| formula | space group | case | functional | result | measured |
|---|---|---|---|---|---|
| Mg<sub>3</sub>S<sub>2</sub>Se | R3, #146 | - | r²SCAN | cell length a 7.075 Å; unit cell dimension c 19.69 Å | - |
| D023-Ga<sub>3</sub>Zr | - | - | GGA-PBE | cell length a 3.990 Å; unit cell dimension c 17.57 Å; D<sub>calc</sub> 7.131 g/cm³; mean nearest-neighbour distance 2.822 Å; minimum distance between any two atoms 2.821 Å | a = 3.96, c = 17.439 Å (D023) |
| W<sub>4</sub>GeSi<sub>7</sub> | Amm2, #38 | substitutional Ni impurity at the Si site (site 1 of 5), sublattice concentration 1/21 | r²SCAN | cell length a 9.098 Å; lattice constant b 4.542 Å; unit cell dimension c 7.900 Å; average distance from the dopant site to its 10 nearest neighbors 2.599 Å; relative change in volume per atom -0.116 % | - |
| Ge7Si | R3m | - | GGA-PBEsol | cell length a 3.987 Å; unit cell dimension c 39.02 Å | - |
| MoAsI | P6<sub>3</sub>mc, #186 | - | rev-vdW-DF2 | cell length a 3.429 Å; unit cell dimension c 13.06 Å | - |
| KRbCl<sub>2</sub> | R-3m, #166 | - | GGA-PBEsol | cell length a 4.509 Å; unit cell dimension c 22.15 Å; D<sub>calc</sub> 2.497 g/cm³; mean nearest-neighbour distance 3.166 Å; minimum distance between any two atoms 3.140 Å | K0.5Rb0.5Cl (alloy, rock salt, Fm-3m): density = 2.434 g/cm³ (300 K, X-ray density) |
| LiAsSe<sub>2</sub> | C2/m, #12 | substitutional Sn impurity at the As site, sublattice concentration 1/8 | GGA-PBEsol | cell length a 7.702 Å; lattice constant b 7.648 Å; unit cell dimension c 5.638 Å; average distance from the dopant site to its 3 nearest neighbors 2.705 Å; relative change in volume per atom 1.346 % | - |
| potassium tetrafluoroaluminate | - | (100)-oriented film, roughly 7 angstroms thick, using the ordered phase's crystallographic axes | GGA-PBE | cell length a 3.727 Å; lattice constant b 7.321 Å; mean nearest-neighbour distance 1.871 Å; thickness t measured between outermost atomic centres 6.674 Å | - |
| Zr<sub>3</sub>CN | R3c, #161 | - | GGA-PBE | cell length a 5.704 Å; unit cell dimension c 15.94 Å | - |
| MoW<sub>2</sub>Si<sub>6</sub> | C222, #21 | substitutional Nb impurity at the Mo site, sublattice concentration 1/4 | r²SCAN | cell length a 4.608 Å; lattice constant b 7.973 Å; unit cell dimension c 6.578 Å; average distance from the dopant site to its 10 nearest neighbors 2.631 Å; relative change in volume per atom 0.643 % | - |
| NbTiN<sub>2</sub> | Pmm2, #25 | substitutional C impurity at the N site (next to 4 Nb and 2 Ti), 12.5% C doping | GGA-PBE | cell length a 2.792 Å; lattice constant b 2.946 Å; unit cell dimension c 5.102 Å; average distance from the dopant site to its 6 nearest neighbors 2.207 Å; relative change in volume per atom 0.935 % | - |
| trigonal selenium | - | - | r²SCAN+D3(BJ) | cell length a 4.328 Å; unit cell dimension c 5.019 Å | a = 4.36, c = 4.95 Å (298 K, crystalline) |